| Formula | System | Method | Remark | Quadrupole coupling C_Q of ⁶⁷Zn [MHz] |
|---|---|---|---|---|
| amorphous InGaZnO4 | Zn atom (bonded to 5 O at 2.02 to 2.15 Å), defect-free, quenched sample 5 | r²SCAN with semicore states | such values missed their lab check; a learned potential made the glass | 4.2 |